Q: What does DFT-PBEsol give for Pb3CdSe2Te2 in #166?
A: The hole mass (harmonic mean over directions) is 0.377 m_e.

Q: What does TASK give for ScIn3Te6 in #146?
A: The hole mass (harmonic mean over directions) is 0.577 m_e.

Task: estimate the DFT-r2SCAN result for RbCsSe in #129.
Answer: hole mass (harmonic mean over directions) 2.002 m_e

Task: estimate the DFT-r2SCAN result for CsRb2Na3Bi2 in #166 (remark: doubtful).
Answer: hole mass (harmonic mean over directions) 1.003 m_e